Simulation summary

99Ru Mössbauer spectroscopy of cubic GaCuRuMg (F-43m) was studied in r2SCAN meta-GGA, where its Ru Mössbauer isomer shift with respect to ruthenium metal equals -0.50 mm/s and its Ru quadrupole coupling constant equals 0.00 mm/s. Within r2SCAN meta-GGA, 99Ru Mössbauer spectroscopy of tetragonal AgRuP (P4/nmm) is found to have a Ru Mössbauer isomer shift with respect to ruthenium metal of -0.45 mm/s, a Ru quadrupole coupling constant of 0.22 mm/s, a main component Vzz of the EFG tensor at Ru of 2.81 ×10²¹ V/m² and an EFG asymmetry parameter η at the Ru site of 0.00.